- monoclinic HfO2 (P21/c), Sn on Hf's site next to Y on Hf's site, in its lowest form at each charge: DFT-HSE06 (remark: not checked against measurements) (0/-1) acceptor level above the valence band 0.64 eV, rate of change with pressure of ET − EV for the (0/-1) level -7 meV/GPa, pressure derivative of the (0/-1) level depth below the conduction-band minimum 7 meV/GPa
- ordered Hf0.5Zr0.5O2 (P21), substitutional rhodium on the zirconium site, chemically ordered alloy: DD-RSH-CAM (remark: less sure for a partly filled d or f shell) (-2/-3) triple acceptor level above the valence band 4.99 eV, (-2/-3) triple acceptor level below the conduction band 1.73 eV